Computed values

Compound; Space group; Case; Functional; Remark; Result
Sn2GeSi21; Cmm2; -; PET-MAD-S 1.6 (machine-learned potential); -; "shear modulus (Hill average) 39.45 GPa; Young's modulus (Hill average) 100.8 GPa; highest zone-centre vibration of the computed cell 502.3 cm⁻¹; energy of mixing from GeSi7 and SnSi7 in the Cmm2 structure 3.402 meV/atom; Poisson's ratio (Hill average) 0.277; Vickers hardness (empirical estimate) 5.957 GPa"
B2 CoFe; Pm-3m; (110) surface, 11.9 Å film; PBEsol; -; surface energy 2.6 J/m2
Co2ZrSi2 (100); I4/mmm; film thickness 5.6 Å; PBEsol; -; work function 4.6 eV
InSe; R3m; two-dimensional crystal, number of layers: 1; PBE+D3(BJ); -; mean electron effective mass 0.18 m_e
SrCaSbI (110); P4/mmm; film thickness 16.5 Å; PBE+D4; -; ionization energy 3.4 eV
AlBNP (11-20); P3m1; film thickness 11.1 Å; PBEsol; doubtful: it includes the strain energy of another functional's geometry; surface energy 1.4 J/m2
TaMoC2; P-6m2; -; PBEsol; -; elastic Debye temperature 607.3 K
ZrTaMoWSi8; P2; -; PBEsol; -; formation energy -0.5 eV/atom
MgTaVO6; Amm2; -; PBEsol; -; static dielectric constant 8
Zr6P2O; C2/m; neutral Vac_P center, 27-atom simulation cell, with respect to the elemental phases; PET-OMat-S (machine-learned potential); -; formation energy 4.2 eV
Fe2Ni3; -; (001) film, about 13 Å thick ({110} on the underlying cubic axes), with Pt for the outermost Ni; PBE; -; "mean distance to the nearest neighbour 2.501 Å; height between the outermost atoms 11.64 Å; distance from a replaced site to the nearest atom of the rest of the film 2.581 Å"
Zr3Al (111); Pm-3m; film thickness 7.6 Å; PBE; -; density of states within about 0.2 eV of the Fermi level 1.810 states/eV per atom
B4N2AsP; R3m; -; LDA; doubtful: it includes the strain energy of another functional's geometry; formation energy -0.2 eV/atom
MoReS4; C2/m; -; PBE+D3(BJ); -; volume 17 Å³/atom
MnFeGe2 (001); P21; film thickness 4.7 Å; PBE; -; "density of states within about 0.2 eV of the Fermi level 0.644 states/eV per atom; spin polarisation near the Fermi level -29.09 %; largest spin moment on one atom 2.673 μB"
GaAlP2; P3m1; neutral Al vacancy (site 3 of 3), 36-atom cell, from the pure elements; PET-OMat-S (machine-learned potential); -; formation energy 4.8 eV